DFT results

Calculations on Mg₈PdBi₂ (C2/m, monoclinic) with r2SCAN yield a position of the reflectivity dip of 630 nm and a reflectance at the local minimum of the reflection spectrum of 55 %.

With r2SCAN, we obtain for Y₄Ir₃Pd (P4/mmm, tetragonal) a position of the reflectivity dip of 420 nm and a reflectance at the local minimum of the reflection spectrum of 33 %.

With r2SCAN, we obtain for CaNi₄Ga₆ (P6̄m2, hexagonal) a position of the reflectivity dip of 410 nm and a reflectance at the local minimum of the reflection spectrum of 43 %.

Calculations on antiperovskite Lu₃InN (Pm3̄m, cubic) with r2SCAN yield a position of the reflectivity dip of 440 nm and a reflectance at the local minimum of the reflection spectrum of 48 %.

Calculations on V₈Os (I4/mmm, tetragonal) with r2SCAN yield a position of the reflectivity dip of 440 nm and a reflectance at the local minimum of the reflection spectrum of 53 %.

Calculations on Sc4Rh2Ga (R-3m) with r2SCAN yield a position of the reflectivity dip of 420 nm and a reflectance at the local minimum of the reflection spectrum of 38 %.

Calculations on Sr₂Pd₃Bi₃ (Immm, orthorhombic) with r²SCAN+rVV10 yield a position of the reflectivity dip of 560 nm and a reflectance at the local minimum of the reflection spectrum of 43 %.

Calculations on CaAgGa₆ (P4/mmm, tetragonal) with r2SCAN yield a position of the reflectivity dip of 510 nm and a reflectance at the local minimum of the reflection spectrum of 60 %.

Calculations on Mg₄RhPdGe₂ (P6̄m2, hexagonal) with r2SCAN yield a position of the reflectivity dip of 390 nm and a reflectance at the local minimum of the reflection spectrum of 42 %.

With r2SCAN, we obtain for ZrPd5Ga2 (I4/mmm) a position of the reflectivity dip of 650 nm and a reflectance at the local minimum of the reflection spectrum of 48 %.

Calculations on NiBi₃Te (P2₁/m, monoclinic) with r²SCAN+rVV10 yield a position of the reflectivity dip of 660 nm and a reflectance at the local minimum of the reflection spectrum of 54 %.

Calculations on HfTiSnC (P6̄m2, hexagonal) with r2SCAN yield a position of the reflectivity dip of 580 nm and a reflectance at the local minimum of the reflection spectrum of 46 %.

Calculations on Ir₂CrAl (P4/mmm, tetragonal) with r2SCAN yield a position of the reflectivity dip of 540 nm and a reflectance at the local minimum of the reflection spectrum of 52 %.

With r2SCAN, we obtain for YPt3As (I4mm) a position of the reflectivity dip of 570 nm and a reflectance at the local minimum of the reflection spectrum of 44 %.

With r2SCAN, we obtain for SrGa₃Al₄ (P4/mmm, tetragonal) a position of the reflectivity dip of 540 nm and a reflectance at the local minimum of the reflection spectrum of 60 %.

With r²SCAN+rVV10, we obtain for SiBiP (Pc, monoclinic) a position of the reflectivity dip of 660 nm and a reflectance at the local minimum of the reflection spectrum of 29 %.

With r2SCAN, we obtain for Ti₂NbC (R3̄m, rhombohedral) a position of the reflectivity dip of 460 nm and a reflectance at the local minimum of the reflection spectrum of 45 %.

Calculations on TmPtIn (P-62m) with r2SCAN yield a position of the reflectivity dip of 690 nm and a reflectance at the local minimum of the reflection spectrum of 44 %.

Calculations on Ni₈PdS₈ (Fm3̄m, cubic) with r2SCAN yield a position of the reflectivity dip of 650 nm and a reflectance at the local minimum of the reflection spectrum of 47 %.

Calculations on Ru3Ga2Ge (Cmmm) with r2SCAN yield a position of the reflectivity dip of 680 nm and a reflectance at the local minimum of the reflection spectrum of 25 %.

With r2SCAN, we obtain for YZrNi₄ (F4̄3m, cubic) a position of the reflectivity dip of 450 nm and a reflectance at the local minimum of the reflection spectrum of 54 %.

With r²SCAN+rVV10, we obtain for CaLa₅P₆ (C2/m, monoclinic) a position of the reflectivity dip of 410 nm and a reflectance at the local minimum of the reflection spectrum of 26 %.

Calculations on Li2CuSn2 (I41/amd) with r2SCAN yield a position of the reflectivity dip of 650 nm and a reflectance at the local minimum of the reflection spectrum of 27 %.

With r²SCAN+rVV10, we obtain for SrBi2Cu2O4Se2 (I4/mmm) a position of the reflectivity dip of 430 nm and a reflectance at the local minimum of the reflection spectrum of 14 %.